* GaIn2Te2Se (space group Immm), pressure: 1 GPa: LDA near-Fermi-level density of states (DOS, window half-width ≈ 0.2 eV) 0.340 states/eV per atom
* NiPd2PtSi4 (space group Pm), +3% uniaxial strain parallel to [010]: GGA-PBE near-Fermi-level density of states (DOS, window half-width ≈ 0.2 eV) 0.251 states/eV per atom